Simulation summary

formula  system  theory  remark  quadrupole coupling C_Q of ¹⁷O [MHz]
amorphous InGaZnO4  O atom (bonded to 2 In and 1 Ga; 3.57 Å from the defect) at interstitial H (charge -1; as H on metal; nearest metals Zn at 1.6 Å, Ga at 1.8 Å, Ga at 2.7 Å, In at 3.1 Å and Ga at 3.3 Å)  LAK on r²SCAN geometries  such values missed their lab check; a learned potential made the glass; usually not the lowest form at this charge  4.25